Within HSE06-D3(BJ)//r2SCAN+rVV10, the etch reaction CuCl(s) + CH4(g) → Cu(CH3)(g) + HCl(g) of bulk crystalline CuCl (F-43m) (remark: only r2SCAN+rVV10 has a lab check's verdict) is found to have an overall reaction energy, normalised to the number of atoms removed of 4.07 eV.

The etch step CF4(g) → CF3 (on 1 O) + F (on 1 Sn) (CF4 breaking its C-F bond) on pristine rutile SnO2(110) (lateral cell size: 1.29 nm²) was studied in transition-state theory on rev-vdW-DF2//r2SCAN+rVV10 (remark: not checked against measurements; sensitive to the slab's thickness), where its common logarithm of the rate in s⁻¹ per empty site for crossing the barrier from the gas at 1 Torr and 25 °C equals -23.5, its common logarithm of the rate in s⁻¹ per empty site for crossing the barrier from the gas at 1 Torr and 250 °C equals -12.5, its common logarithm of the rate in s⁻¹ per empty site for crossing the barrier from the gas at 1 Torr and 600 °C equals -6.3, its base-10 logarithm of the first-order rate constant in s⁻¹ for reaction of the adsorbed reactant at 25 °C equals -17.9, its base-10 logarithm of the first-order rate constant in s⁻¹ for reaction of the adsorbed reactant at 250 °C equals -5.0 and its base-10 logarithm of the first-order rate constant in s⁻¹ for reaction of the adsorbed reactant at 600 °C equals 1.9.

Within HSE06, the (O_As + Ga_As) complex in cubic AsGa (lowest-energy configuration for each charge state) (remark: the spin is unsure) is found to have a min eig(Pij), elastic dipole tensor, q = +1, EF − E_VBM = 0 (positive for expansion) of -11.7 eV, an intermediate principal value of the elastic dipole tensor (positive = expansive) for charge state +1, Fermi level at the VBM of -5.1 eV and a maximum eigenvalue of the elastic dipole tensor Pij for q = +1 and EF = E_VBM (positive = expansive) of 9.3 eV.

An O atom (bonded to 3 In and 1 Zn; 3.29 Å from the defect) at an O vacancy (charge +2; the missing O was bonded to 3 In; nearest metals In at 2.3 Å, In at 2.5 Å, In at 3.0 Å, In at 3.6 Å and In at 3.7 Å) in amorphous In-Zn-O with In:Zn = 5:1 was studied in r2SCAN (remark: not checked against measurements; a learned potential made the glass; includes a lasting rearrangement of the glass; without the cell's charged background, about 0.2 eV higher per unit of positive charge; with the core hole its sign may differ), where its initial-state O 1s core-level shift (CLS) from the mean O binding energy in the defect-free film equals 0.55 eV and its ΔEB(O 1s, initial state) with respect to the same site in the defect-free cell equals -0.32 eV.

The (Vac_O + Hf_La) complex in hexagonal La2O3 (q = +3, 4-fold coordinated O site, host O–La bond lengths 2.37–2.45 Å) was studied in r2SCAN, where its mean Bader charge per atom for 4 La atoms lying 4.0 Å from the defect center equals 2.10 e, its mean Bader charge per atom for 3 La atoms lying 4.7 Å from the defect center equals 2.11 e and its atoms-in-molecules (AIM) charge of one lanthanum atom 4.9 Å from the defect's center equals 2.10 e.

Within r2SCAN molecular dynamics, one impact of a neutral 15 eV Ar atom on Mo(110), with half a layer of O in threefold hollows (2×1) (incident along the normal, aimed at a point 0.1 Å from the highest atom, which is O, on a line that passes 0.10 Å from O 1.1 Å above the top and 1.65 Å from Mo at the top, slab at 0 K, depths below the host's highest atom, negative above it) (remark: one trajectory, not a mean) is found to have a net potential-energy increase ΔEp after 94.7 fs of 8.78 eV, a net potential-energy increase ΔEp after 115.7 fs of 8.79 eV, a net potential-energy increase ΔEp after 136.7 fs of 9.28 eV, a net potential-energy increase ΔEp after 157.7 fs of 6.92 eV, a net potential-energy increase ΔEp after 200.3 fs of 5.74 eV and a net potential-energy increase ΔEp after 284.2 fs of 6.58 eV.

The etch step F2(g) → F (on a further Si and a further Si) + F (on the site's neighbour Si), with the surface's Si-Si parted (the first reaction of F2 near the Si-Si dimer bond of (*Si)2(*SiH)SiH; biaxially strained by -2%) on H-terminated Si(100)-(2×1) (one H per dimer atom) (lateral cell size: 1.14 nm²) was studied in r2SCAN+rVV10, where its change in outward dipole moment per cell from the initial surface to the adsorbed products equals -0.14 e Å.

Within r2SCAN on r2SCAN+rVV10 geometries, a Si atom (in C6H14NSi; bonded to N, and to 3 Pt of the surface) of reacted SiH3(NiPr2) (split into C6H14NSi (on Pt) and 3 × H (on Pt)) on clean Pt(111) (adsorbate coverage of 0.94 per nm²) (remark: other products may be lower) is found to have a Bader effective charge of silicon in the ground state of 2.28 e, a net Bader charge of the core-ionized silicon atom, core-hole charge included of 1.22 e and an extra electrons in the adsorbate's Bader volumes with the core hole relative to the ground state (overestimate of charge transfer) of 1.88.